First-principles data

According to r2SCAN+rVV10, an isolated Ag atom adsorbed on bare α-SiO2(0001) terminated by Si–O–Si siloxane bridges has a nearest-neighbor O distance at the lowest-energy site of 2.98 Å, an adsorption height at the most stable site, measured from the clean surface's topmost atom of 2.27 Å, a Bader charge at the preferred adsorption site of 0.04 e and an absolute Hirshfeld spin moment of the adatom at its most stable site of 0.86 μ_B.
At the r2SCAN on r2SCAN+rVV10 geometries level, an N atom (bonded to 2 C and Hf; one of 2 alike) of intact adsorbed Hf(NEtMe)4 on adsorbate-free Al (111) facet (adsorption density 0.69 nm⁻²) (remark: the hole is probably overscreened in this small cell) shows a Bader charge of N with the core hole (hole charge included) of -1.19 e and a core-hole-induced increase in the adsorbate's Bader electron count (overestimates CT) of 0.65.
At the rev-vdW-DF2 level, SiH2I2* → SiHI2* + H* on the Si-terminated tetragonal MoSi2(112) surface with 4.0 N(CH3)2/nm² preadsorbed (lateral cell area: 1.24 nm²) (remark: not checked against measurements; the surface itself rearranges) shows a Δ_rE for separately adsorbed species of -0.07 eV.
At the PBEsol + Landauer transport level, substitutional Cu on the Al site at the Σ5(210)[001] symmetric tilt grain boundary of CsCl-type RuAl (with 2.51 solute atoms per square nanometre) (remark: the same calculation in r2SCAN missed its lab check on pure metals' clean boundaries; may not be converged) shows a solute-induced increase in specific grain boundary resistance of -0.1 fΩ m², a resistance-area product of 1.60 fΩ m², a mean probability of electron backscattering at the interface of 68.2 % and a Landauer conductance per unit cross-sectional area of 0.4264 ×10¹⁵ S/m².
According to r2SCAN+rVV10, a shorted metal-ferroelectric-metal structure of Pca2_1 Hf0.5Zr0.5O2(111) with Ru(0001) as top and bottom electrodes (6 cation planes thick, ordered alloy, hcp Ru strained to fit the film, abrupt single-domain model, polarization counted from cubic fluorite, with W in place of the metal of the electrode's first plane at its top interface, polarized toward the top interface, planes counted from the interface that the polarization points away from) (remark: not checked against measurements; the film became distorted at an interface) has a local cation–anion polar displacement normal to the interface at cation plane 1 of 0.12 Å, a local cation–anion polar displacement normal to the interface at cation plane 2 of 0.15 Å, a local cation–anion polar displacement normal to the interface at cation plane 3 of 0.14 Å, a local cation–anion polar displacement normal to the interface at cation plane 4 of 0.14 Å, a local cation–anion polar displacement normal to the interface at cation plane 5 of 0.14 Å and a local cation–anion polar displacement normal to the interface at cation plane 6 of 0.10 Å.
At the ωB97M-V/C-PCM//B3LYP-D4 level, the aqueous cleavage of the Si-N bond of SiF2-NH in the ring SiF2NH(SiH2NH) (a cluster model of silicon nitride) by HF (3 further explicit waters, etchant at 1 mol/L, an alternative to the lowest path found, associative path) (remark: this method missed its lab check; ωB97M-V's Si-N barriers are far below those from measured etch rates) shows a ΔG‡(25 °C, largest rise from reactants or any earlier minimum) of 42.0 kJ/mol.
At the r2SCAN on HSE06 geometries level, a defect pair of an interstitial copper atom and zirconium substituting for hafnium in monoclinic HfO2 (space group P2_1/c) (charge +2, spin 1/2, about C1 symmetry, nucleus: Zr with 7 O at 2.04 to 2.26 Å, part of the defect, 3.8 Å from the atom with the most spin) shows an atomic spin population (Voronoi partitioning) of 0.003 electrons.
At the LAK with a full core hole on r2SCAN geometries level, an O atom (neighbours Ga at 1.83 Å (which has 4 O), Ga at 1.86 Å (4 O), In at 2.17 Å (5 O); 2.64 Å from the defect) at an O vacancy (charge 0; the missing O was bonded to 2 In and 2 Ga; nearest metals Ga at 1.5 Å, In at 1.8 Å, In at 2.2 Å, Ga at 2.5 Å and Ga at 3.7 Å) in amorphous indium-gallium oxide (1:2 In:Ga) (remark: such values missed their lab check; a learned potential made the glass) shows a chemical shift of the O K absorption edge onset vs. the same atom with the defect absent of -0.24 eV and an O K-edge absorption centroid shift relative to the same atom without the defect of -0.23 eV.
At the HISS level, H interstitial near the Al2O3–Si(001) interface (6.3 Å into the amorphous Al2O3 from interface 1, the upper (001) face of Si against Al2O3, bonded to 1 O at charge +1, bonded to 2 Al at charge -1) (remark: one site in one model; shallow levels aren't counted; includes a wider rearrangement of the stack) shows a charge state stable for all Fermi levels in the Si band gap of 1 e.
According to HISS, nickel substituting for titanium in rutile (TiO2) (μ_tot(q = +2) = 2 μB, μ_tot(q = +1) = 1 μB) (remark: the same atoms are lower as another defect; the spin is unsure; one charge is never the lowest (negative U); depends on the cell's size; such values missed their lab check) has an emission FWHM at 0 K for electron capture in charge state +2 of 0.51 eV.
At the PBE0-D3(BJ)/SMD//B3LYP-D4 level, the aqueous oxidation of the Si-Si bond of Si(OH)3-SiH2BH3⁻ (a cluster model of boron-doped silicon) by peracetic acid (3 further explicit waters, etchant at 1 mol/L, multistep oxidation) (remark: this method missed its lab check) shows a ΔG‡(25 °C, largest rise from reactants or any earlier minimum) of 86.4 kJ/mol and a log₁₀(k_TST/s⁻¹) per bond (25 °C, [etchant] = 1 M) of -2.3.
According to r2SCAN+rVV10, a Ge dangling bond (backed by three Ge) near the interface of GeO2 on Ge(001) (0.9 Å into the Ge from interface 1, total charge 0, reaction: Ge-H + NH3 → Ge-NH2 + H2) (remark: one path at one site in one model; a route with other bond changes is lower; an end point may not be fully relaxed; not checked against measurements) has a relative energy of the transition structure (zero: neutral passivated defect alone + gaseous NH3) of 1.95 eV.